Calculated properties

PBEsol predicts that monoclinic BaTl₄ (C2/m, no. 12) (structure optimized with r2SCAN, axes chosen so that a > c > b) has a product ρλ of resistivity and mean free path (constant mean free path, from the conductivity's mean over directions) of 26.4 ×10⁻¹⁶ Ω m².
HSE06 gives orthorhombic YMg₄Cu (Cmmm, no. 65) (r²SCAN meta-GGA geometry, axes labelled b, a, c from longest to shortest) a product ρλ of resistivity and mean free path (constant mean free path, along a) of 24.8 ×10⁻¹⁶ Ω m², a product ρλ of resistivity and mean free path (constant mean free path, along b) of 27.8 ×10⁻¹⁶ Ω m², a product ρλ of resistivity and mean free path (constant mean free path, along c) of 13.1 ×10⁻¹⁶ Ω m² and a product ρλ of resistivity and mean free path (constant mean free path, from the conductivity's mean over directions) of 19.7 ×10⁻¹⁶ Ω m².
r2SCAN+SOC predicts that orthorhombic LaPd (Cmcm, no. 63) (remark: not checked against measurements) has a product ρλ of resistivity and mean free path (constant mean free path, along a) of 13.0 ×10⁻¹⁶ Ω m², a product ρλ of resistivity and mean free path (constant mean free path, along b) of 17.0 ×10⁻¹⁶ Ω m², a product ρλ of resistivity and mean free path (constant mean free path, along c) of 9.37 ×10⁻¹⁶ Ω m² and a product ρλ of resistivity and mean free path (constant mean free path, averaged over directions) of 12.4 ×10⁻¹⁶ Ω m².
HSE06 gives tetragonal BaPtSi₃ (I4mm, no. 107) (at the r2SCAN equilibrium geometry) a product ρλ of resistivity and mean free path (constant mean free path, along a) of 14.6 ×10⁻¹⁶ Ω m², a product ρλ of resistivity and mean free path (constant mean free path, along c) of 23.4 ×10⁻¹⁶ Ω m² and a product ρλ of resistivity and mean free path (constant mean free path, from the conductivity's mean over directions) of 16.7 ×10⁻¹⁶ Ω m².